Computed values

formula; case; theory; remark; result
dissociative electron capture by SiH3(OAc) in the gas phase giving SiH3 + OAc⁻; -; CCSD(T)//ωB97X-D3(BJ); not checked against measurements; thermochemical threshold at 0 K 1.67 eV
amorphous SiO2 with 4.1×10¹⁴ OH/cm²; butylamine adsorbed, lateral cell area: 1.45 nm²; r2SCAN+rVV10; "one patch of a glass that a learned potential made; the slab has a lower form"; "nearest-neighbour distance from the molecule's N to surface H 1.41 Å; nearest-neighbour distance from the molecule's H to surface O 2.00 Å; net Bader charge on the adsorbed molecule 0.15 e"